[PBEsol on rescaled r2SCAN geometries] TaP (No. 109), free-standing (001) slab, 0.57 nm thick,, asymmetric slab of 4 atomic layers, ordered H adlayer (9 atoms/nm²) on the Ta-terminated top surface (remark: not checked against measurements; the relaxation wasn't fully converged): adsorption energy per H atom (against ½ H2, negative if bound, without zero-point energy) = -1.16 eV
[RPBE on rescaled PBEsol geometries] Pt (Fm-3m), free-standing 0.68 nm thick (111) film, 3 atomic layers, with 7.5 H atoms/nm² adsorbed in an ordered layer on the top face (remark: not checked against measurements): adsorption energy per H atom (against ½ H2, negative if bound, without zero-point energy) = -0.34 eV
[r²SCAN] TiN (No. 225), free-standing (100) slab, 1.06 nm thick,, 5 atomic planes, ordered array of 5.6 H adatoms per nm² on the upper surface (remark: not checked against measurements; the adsorbed layer is unstable against desorbing as molecules): adsorption energy per H atom (against ½ H2, negative if bound, without zero-point energy) = 0.34 eV